At the GGA-PBEsol level, a single Mo adatom on one layer of pseudomorphic Co on Cu(100) (remark: the same calculation in r2SCAN+rVV10 missed its lab check on metal adatoms; the adatom is metastable, as it's lower once it enters or rearranges the surface; the added element's arrangement is assumed) shows an adsorption energy relative to the free atom (negative = bound) of -6.040 eV. At the GGA-PBEsol level, a single Zn adatom on bare monoclinic ZrO2(-111) (remark: the same calculation in r2SCAN+rVV10 missed its lab check on metal adatoms) shows an adsorption energy relative to the free atom (negative = bound) of -0.342 eV. According to rev-vdW-DF2, a single Cu adatom on bare β-Mo2N(001) (remark: the same calculation in r2SCAN+rVV10 missed its lab check on metal adatoms) has an adsorption energy relative to the free atom (negative = bound) of -3.284 eV. At the GGA-PBEsol level, a single Ru adatom on Ta(110) with Ru in a quarter of its top layer (remark: the same calculation in r2SCAN+rVV10 missed its lab check on metal adatoms; the added element's arrangement is assumed) shows an adsorption energy relative to the free atom (negative = bound) of -7.213 eV. According to r2SCAN+rVV10, a single Ru adatom on Mo(110) with Ir in a quarter of its top layer (remark: this method missed its lab check on metal adatoms; the added element's arrangement is assumed) has an adsorption energy relative to the free atom (negative = bound) of -6.176 eV. At the rev-vdW-DF2 level, a lone Al adatom on H/Si(111) with every first-layer Si atom bearing one H (remark: the same calculation in r2SCAN+rVV10 missed its lab check on metal adatoms; the adatom is only metastable, as it can react with the surface) shows an adsorption energy relative to the free atom (negative = bound) of -0.911 eV. According to GGA-PBEsol, Ru adatom on Au(2 ML)/Ru(0001), pseudomorphic (remark: the same calculation in r2SCAN+rVV10 missed its lab check on metal adatoms; the adatom is metastable, as it's lower once it enters or rearranges the surface; the added element's arrangement is assumed) has an adsorption energy relative to the free atom (negative = bound) of -3.662 eV. According to r2SCAN+rVV10, a single Si adatom on monolayer 1T-HfS2 (remark: not checked against measurements; may depend on the cell and k-mesh) has an adsorption energy relative to the free atom (negative = bound) of -2.319 eV.